Simulation summary

stannite Cu2MnSnS4 (No. 121)
functional: r2SCAN+rVV10, averaged at 300 K
average effective mass of holes: 1.29 m_0

Cd1 Na1 P1 (No. 194)
functional: r2SCAN+rVV10, averaged at 300 K
average effective mass of holes: 0.40 m_0

Pb2P2Se6 (R-3)
functional: r2SCAN+rVV10, averaged at 300 K
average effective mass of holes: 0.75 m_0

ZnGa2GeO6 (R3)
functional: a calculation of effective masses (r2SCAN on HSE06's structure, without spin-orbit coupling)
average effective mass of holes: 3.15 m_0
DOS effective mass of electrons m_de: 0.25 m_0
lightest principal electron mass: 0.26 m_0
largest principal value of the conduction-band effective mass tensor: 0.26 m_0
CB to CB+1 separation ΔE at the CBM k-point: 3.95 eV
DOS effective mass m_d* for holes: 5.52 m_0

monoclinic Cu2GeS3 (No. 9)
functional: r2SCAN+rVV10, averaged at 300 K
average effective mass of holes: 0.64 m_0

Al3 Sb3 Se2 Zn2 (No. 160)
functional: a calculation of effective masses (r2SCAN on HSE06's structure, without spin-orbit coupling)
average effective mass of holes: 0.62 m_0
DOS effective mass of electrons m_de: 0.16 m_0
lightest principal electron mass: 0.16 m_0
largest principal value of the conduction-band effective mass tensor: 0.18 m_0
CB to CB+1 separation ΔE at the CBM k-point: 0.68 eV
DOS effective mass m_d* for holes: 1.49 m_0

Ga1 P1 S1 Zn1 (No. 31)
functional: a calculation of effective masses (r2SCAN on HSE06's structure, without spin-orbit coupling)
average effective mass of holes: 0.39 m_0
DOS effective mass of electrons m_de: 0.17 m_0
lightest principal electron mass: 0.17 m_0
largest principal value of the conduction-band effective mass tensor: 0.18 m_0
CB to CB+1 separation ΔE at the CBM k-point: 0.27 eV
DOS effective mass m_d* for holes: 1.14 m_0

La3 N11 Si6 (No. 100)
functional: r2SCAN, averaged at 300 K
average effective mass of holes: 1.63 m_0

ordered GeTe0.5Se0.5 (No. 160)
functional: r2SCAN+rVV10, averaged at 300 K
average effective mass of holes: 0.24 m_0

ZrRhBi (F-43m)
functional: r2SCAN, averaged at 300 K
average effective mass of holes: 0.53 m_0

B2 Cd3 O6 (No. 167)
functional: r2SCAN+rVV10, averaged at 300 K
average effective mass of holes: 6.22 m_0

Cr5 In3 O12 (No. 199)
functional: r2SCAN+U, averaged at 300 K
average effective mass of holes: 24.35 m_0

Ca1 Ge1 N2 (No. 33)
functional: r2SCAN, averaged at 300 K
average effective mass of holes: 3.45 m_0

I2 Sn1 (No. 59)
functional: r2SCAN, averaged at 300 K
average effective mass of holes: 0.47 m_0

Bi1 Br3 Ca2 O2 (No. 63)
functional: PBE+D3, averaged at 300 K
average effective mass of holes: 2.39 m_0

I1 Mg2 Sb1 (No. 164)
functional: r2SCAN+rVV10, averaged at 300 K
average effective mass of holes: 0.85 m_0

CuPt-ordered InAlP2 (R3m)
functional: r2SCAN+rVV10, averaged at 300 K
average effective mass of holes: 0.47 m_0

B1 Li3 N2 (No. 136)
functional: a calculation of effective masses (r2SCAN on HSE06's structure, without spin-orbit coupling)
average effective mass of holes: 1.47 m_0
DOS effective mass of electrons m_de: 1.74 m_0
lightest principal electron mass: 0.60 m_0
largest principal value of the conduction-band effective mass tensor: 0.86 m_0
CB to CB+1 separation ΔE at the CBM k-point: 0.34 eV
DOS effective mass m_d* for holes: 5.34 m_0

alpha-MoO3 (No. 62)
functional: r2SCAN+D4, averaged at 300 K
average effective mass of holes: 1.75 m_0

Cs2RhH5 (P4/mmm)
functional: r2SCAN, averaged at 300 K
average effective mass of holes: 8.05 m_0

Ag1 Bi1 S2 (No. 227)
functional: r2SCAN+D4, averaged at 300 K
average effective mass of holes: 0.45 m_0

Cd1 P4 (No. 14)
functional: r2SCAN, averaged at 300 K
average effective mass of holes: 0.27 m_0

Er1 I1 Se1 (No. 59)
functional: r2SCAN, averaged at 300 K
average effective mass of holes: 0.77 m_0

As3 Br1 Hg2 (No. 15)
functional: a calculation of effective masses (r2SCAN on HSE06's structure, without spin-orbit coupling)
average effective mass of holes: 0.81 m_0
DOS effective mass of electrons m_de: 0.79 m_0
lightest principal electron mass: 0.27 m_0
largest principal value of the conduction-band effective mass tensor: 0.46 m_0
CB to CB+1 separation ΔE at the CBM k-point: 1.27 eV
DOS effective mass m_d* for holes: 1.80 m_0

La1 P1 S1 (No. 11)
functional: r2SCAN+rVV10, averaged at 300 K
average effective mass of holes: 2.49 m_0

NaCrTiS4 (Pm)
functional: r2SCAN+rVV10, averaged at 300 K
average effective mass of holes: 0.70 m_0

YBi(AsO4)2 (I-4m2)
functional: a calculation of effective masses (r2SCAN on HSE06's structure, without spin-orbit coupling)
average effective mass of holes: 0.76 m_0
DOS effective mass of electrons m_de: 1.06 m_0
lightest principal electron mass: 0.46 m_0
largest principal value of the conduction-band effective mass tensor: 1.59 m_0
CB to CB+1 separation ΔE at the CBM k-point: 1.92 eV
DOS effective mass m_d* for holes: 1.86 m_0

half-Heusler YPdBi (No. 216)
functional: r2SCAN+rVV10, averaged at 300 K
average effective mass of holes: 0.20 m_0

S2 Sb1 Tl1 (No. 14)
functional: r2SCAN+rVV10, averaged at 300 K
average effective mass of holes: 0.43 m_0

Cd1 I6 Mg1 Rb2 (No. 225)
functional: r2SCAN+rVV10, averaged at 300 K
average effective mass of holes: 1.12 m_0

ordered Mg0.5Cd0.5O (No. 166)
functional: r2SCAN, averaged at 300 K
average effective mass of holes: 1.343 m_0

3R-CuScO2
functional: r2SCAN, averaged at 300 K
average effective mass of holes: 2.23 m_0